PBEsol predicts that V_N in WC-type NTa (remark: a doubtful electronic state; not checked against measurements) has a lowest principal elastic dipole moment (positive sign: defect expands the lattice) of -2.0 eV, an intermediate eigenvalue of the elastic dipole tensor (positive for lattice expansion) of -2.0 eV and a largest eigenvalue of the defect force-dipole tensor (positive when the defect expands the lattice) of 1.7 eV.
r2SCAN gives a vacancy of As next to a vacancy of In in CuAu-I ordered InGaAs2 in P-4m2 (an ordered alloy, in its lowest form at each charge) (remark: not checked against measurements) a lowest principal elastic dipole moment at charge +1 and E_F = E_v (positive sign: defect expands the lattice) of -2.8 eV, an intermediate principal component of the defect elastic dipole in charge state +1, Fermi energy at the valence-band maximum, positive for a defect that expands the host of -2.7 eV and an elastic dipole tensor, max. principal value (q = +1, E_F at VBM, > 0 for expansion) of -0.7 eV.